{"compound": "rearranged bare monoclinic HfO2(001) after adsorption of 11.4 HBr/nm²", "system": "A = 1.05 nm² per surface cell", "method": "r2SCAN+rVV10", "remark": "a rebuilt layer, which a real surface needn't reach", "mean atoms-in-molecules (AIM) charge by Bader partitioning for added H with O coordination number 1 [e]": 0.62, "mean H-O bond distance for added H coordinated to 1 O [Å]": 0.985}